Computed values

crystal & space group & theory & remark & ΔH_mix relative to In5GaPSb5 (Cm) and In5GaPAs5 (Cm) [meV per atom] \\
\hline
In5GaPSbAs4 & Cm & revPBE & doubtful: it includes the strain energy of another functional's geometry & 15.28 \\